Computed values

When Ba3SrNb2O9 (P-3m1) (+1% uniaxial strain along [0001]) is calculated with GLLB-SC, the computed E_g^dir is 5.683 eV.
When trigonal Mo2Nb (P-3m1) is calculated with PET-OMat-S (machine-learned potential), the mean atomic volume is 16.5 Å³ per atom.